Computed values

## rocksalt MgSe, +3.6% shear deformation between [110] and [001]
r²SCAN results
average lattice thermal conductivity at room temperature: 10.50 W/mK
isotropic average of the lattice thermal conductivity tensor at room temperature in the absence of isotopic disorder: 10.84 W/mK

## chalcopyrite AgInTe2, -0.8% (100) biaxial strain
r2SCAN+SOC results
E_strained − E_unstrained: 0.555 meV per atom
average in-plane normal stress (+ tensile, − compressive): -0.328 GPa

## SrCa3Sb4N4 (space group Cm, No. 8)
optB86b-vdW results
electronic DOS in a window of about ±0.4 eV centered on the Fermi energy: 0.103 states/eV per atom

## Hf3SnO8 (space group P-43m, No. 215)
PBEsol results
remark: without LO-TO splitting
highest phonon wavenumber at q = 0 (without LO–TO splitting): 713 1/cm